Simulation summary

1. CaNi₂Al₂ in I4/mmm, No. 139: DFT-PBEsol mass density 4.32 g/cm^3, electronic DOS g(E_F) 0.56 per eV per atom